Computed values

## gallium arsenide, Na_i diffusion, path: the lowest for long-range travel, charge +1
DFT-PBEsol results
remark: the same calculation in r2SCAN missed its lab check
lowest eigenvalue of the saddle-point elastic dipole tensor relative to the orientation-averaged ground state (positive for lattice expansion): -2.9 eV
second-largest eigenvalue of the migration dipole tensor P_sad − ⟨Pgs⟩, ground state averaged over its orientations, positive sign for dilation: 4.9 eV
largest eigenvalue of ΔPij = Pij(saddle) − ⟨Pij(ground state)⟩ averaged over orientations (positive for lattice expansion): 4.9 eV

## germanium, Sn_i diffusion, path: the lowest for long-range travel, charge +2
DFT-PBEsol results
remark: a rival form or path lies close; the same calculation in r2SCAN missed its lab check
lowest eigenvalue of the saddle-point elastic dipole tensor relative to the orientation-averaged ground state (positive for lattice expansion): -1.6 eV
second-largest eigenvalue of the migration dipole tensor P_sad − ⟨Pgs⟩, ground state averaged over its orientations, positive sign for dilation: -1.3 eV
largest eigenvalue of ΔPij = Pij(saddle) − ⟨Pij(ground state)⟩ averaged over orientations (positive for lattice expansion): -1.3 eV

## carbon in No. 227, Ar_i diffusion, path: the lowest for long-range travel, charge 0
DFT (r2SCAN) results
remark: this method missed its lab check
lowest eigenvalue of the saddle-point elastic dipole tensor relative to the orientation-averaged ground state (positive for lattice expansion): -33.3 eV
second-largest eigenvalue of the migration dipole tensor P_sad − ⟨Pgs⟩, ground state averaged over its orientations, positive sign for dilation: -13.5 eV
largest eigenvalue of ΔPij = Pij(saddle) − ⟨Pij(ground state)⟩ averaged over orientations (positive for lattice expansion): 57.0 eV

## zinc-blende SiGe, S_i diffusion, an ordered alloy, path: the lowest for long-range travel, charge 0
hybrid DFT (HSE06) results
remark: a rival form or path lies close; not checked against measurements
lowest eigenvalue of the saddle-point elastic dipole tensor relative to the orientation-averaged ground state (positive for lattice expansion): -8.5 eV
second-largest eigenvalue of the migration dipole tensor P_sad − ⟨Pgs⟩, ground state averaged over its orientations, positive sign for dilation: -2.4 eV
largest eigenvalue of ΔPij = Pij(saddle) − ⟨Pij(ground state)⟩ averaged over orientations (positive for lattice expansion): 11.2 eV

## 4H-SiC in P63mc, P migration by the interstitial mechanism, path: the lowest for long-range travel within one plane, charge -1
DFT (r2SCAN) results
remark: a rival form or path lies close; not checked against measurements
lowest eigenvalue of the saddle-point elastic dipole tensor relative to the orientation-averaged ground state (positive for lattice expansion): -16.7 eV
second-largest eigenvalue of the migration dipole tensor P_sad − ⟨Pgs⟩, ground state averaged over its orientations, positive sign for dilation: -6.1 eV
largest eigenvalue of ΔPij = Pij(saddle) − ⟨Pij(ground state)⟩ averaged over orientations (positive for lattice expansion): 6.2 eV

## sapphire (aluminum oxide), diffusion of O-site F via O vacancies, path: the lowest for long-range travel, charge +3
DFT-PBEsol results
remark: the pair may not be bound; a rival form or path lies close; not checked against measurements
lowest eigenvalue of the saddle-point elastic dipole tensor relative to the orientation-averaged ground state (positive for lattice expansion): -4.5 eV
second-largest eigenvalue of the migration dipole tensor P_sad − ⟨Pgs⟩, ground state averaged over its orientations, positive sign for dilation: 1.9 eV
largest eigenvalue of ΔPij = Pij(saddle) − ⟨Pij(ground state)⟩ averaged over orientations (positive for lattice expansion): 11.3 eV

## iridium, diffusion of Ir-site vanadium via Ir vacancies, path: the lowest for long-range travel
DFT-PBEsol results
remark: a rival form or path lies close; this method missed its lab check
lowest eigenvalue of the saddle-point elastic dipole tensor relative to the orientation-averaged ground state (positive for lattice expansion): -0.6 eV
second-largest eigenvalue of the migration dipole tensor P_sad − ⟨Pgs⟩, ground state averaged over its orientations, positive sign for dilation: 4.7 eV
largest eigenvalue of ΔPij = Pij(saddle) − ⟨Pij(ground state)⟩ averaged over orientations (positive for lattice expansion): 17.3 eV

## α-quartz germania, Li_i diffusion, path: the lowest for long-range travel along one line, charge +1
DFT (r2SCAN) results
remark: not checked against measurements
lowest eigenvalue of the saddle-point elastic dipole tensor relative to the orientation-averaged ground state (positive for lattice expansion): -1.2 eV
second-largest eigenvalue of the migration dipole tensor P_sad − ⟨Pgs⟩, ground state averaged over its orientations, positive sign for dilation: -1.0 eV
largest eigenvalue of ΔPij = Pij(saddle) − ⟨Pij(ground state)⟩ averaged over orientations (positive for lattice expansion): 2.4 eV

## HZO in No. 7, Pd_i diffusion, an ordered alloy, path: the lowest for long-range travel along one line, charge +2
DFT (r2SCAN) results
remark: a rival form or path lies close; not checked against measurements
lowest eigenvalue of the saddle-point elastic dipole tensor relative to the orientation-averaged ground state (positive for lattice expansion): -10.6 eV
second-largest eigenvalue of the migration dipole tensor P_sad − ⟨Pgs⟩, ground state averaged over its orientations, positive sign for dilation: 5.8 eV
largest eigenvalue of ΔPij = Pij(saddle) − ⟨Pij(ground state)⟩ averaged over orientations (positive for lattice expansion): 25.8 eV

## polar orthorhombic hafnia in No. 29, diffusion of O-site S via O vacancies, path: the lowest for long-range travel along one line, charge +2
hybrid DFT (HSE06) results
remark: a rival form or path lies close; not checked against measurements
lowest eigenvalue of the saddle-point elastic dipole tensor relative to the orientation-averaged ground state (positive for lattice expansion): -1.1 eV
second-largest eigenvalue of the migration dipole tensor P_sad − ⟨Pgs⟩, ground state averaged over its orientations, positive sign for dilation: 8.8 eV
largest eigenvalue of ΔPij = Pij(saddle) − ⟨Pij(ground state)⟩ averaged over orientations (positive for lattice expansion): 14.5 eV

## aluminum arsenide, H_i diffusion, path: the lowest for long-range travel, charge +1
DFT-PBEsol results
remark: not checked against measurements
lowest eigenvalue of the saddle-point elastic dipole tensor relative to the orientation-averaged ground state (positive for lattice expansion): -6.2 eV
second-largest eigenvalue of the migration dipole tensor P_sad − ⟨Pgs⟩, ground state averaged over its orientations, positive sign for dilation: -1.8 eV
largest eigenvalue of ΔPij = Pij(saddle) − ⟨Pij(ground state)⟩ averaged over orientations (positive for lattice expansion): -1.4 eV

## orthorhombic nickel monosilicide in No. 62, diffusion of Ni-site Ag via Ni vacancies, path: the lowest for long-range travel
DFT (r2SCAN) results
remark: a rival form or path lies close; not checked against measurements
lowest eigenvalue of the saddle-point elastic dipole tensor relative to the orientation-averaged ground state (positive for lattice expansion): 1.7 eV
second-largest eigenvalue of the migration dipole tensor P_sad − ⟨Pgs⟩, ground state averaged over its orientations, positive sign for dilation: 5.8 eV
largest eigenvalue of ΔPij = Pij(saddle) − ⟨Pij(ground state)⟩ averaged over orientations (positive for lattice expansion): 8.3 eV

## aluminum nitride, diffusion of N-site C via N vacancies, path: the lowest for long-range travel within one plane, charge +2
DFT-PBEsol results
remark: a rival form or path lies close; not checked against measurements
lowest eigenvalue of the saddle-point elastic dipole tensor relative to the orientation-averaged ground state (positive for lattice expansion): -7.8 eV
second-largest eigenvalue of the migration dipole tensor P_sad − ⟨Pgs⟩, ground state averaged over its orientations, positive sign for dilation: 0.1 eV
largest eigenvalue of ΔPij = Pij(saddle) − ⟨Pij(ground state)⟩ averaged over orientations (positive for lattice expansion): 13.3 eV

## diamond cubic Si in Fd-3m, Li migration by the interstitial mechanism, path: the lowest for long-range travel, charge +1
DFT-PBEsol results
remark: the same calculation in r2SCAN missed its lab check
lowest eigenvalue of the saddle-point elastic dipole tensor relative to the orientation-averaged ground state (positive for lattice expansion): -0.6 eV
second-largest eigenvalue of the migration dipole tensor P_sad − ⟨Pgs⟩, ground state averaged over its orientations, positive sign for dilation: 2.7 eV
largest eigenvalue of ΔPij = Pij(saddle) − ⟨Pij(ground state)⟩ averaged over orientations (positive for lattice expansion): 2.7 eV

## ruthenium, F_i diffusion, path: the lowest for long-range travel along one line
DFT (r2SCAN) results
remark: the same calculation in PBEsol missed its lab check
lowest eigenvalue of the saddle-point elastic dipole tensor relative to the orientation-averaged ground state (positive for lattice expansion): -19.8 eV
second-largest eigenvalue of the migration dipole tensor P_sad − ⟨Pgs⟩, ground state averaged over its orientations, positive sign for dilation: 8.3 eV
largest eigenvalue of ΔPij = Pij(saddle) − ⟨Pij(ground state)⟩ averaged over orientations (positive for lattice expansion): 8.3 eV

## nickel, diffusion of Ni-site Pt via Ni vacancies, path: the lowest for long-range travel
RPBE results
remark: a rival form or path lies close; this method missed its lab check
lowest eigenvalue of the saddle-point elastic dipole tensor relative to the orientation-averaged ground state (positive for lattice expansion): -3.2 eV
second-largest eigenvalue of the migration dipole tensor P_sad − ⟨Pgs⟩, ground state averaged over its orientations, positive sign for dilation: 0.0 eV
largest eigenvalue of ΔPij = Pij(saddle) − ⟨Pij(ground state)⟩ averaged over orientations (positive for lattice expansion): 7.7 eV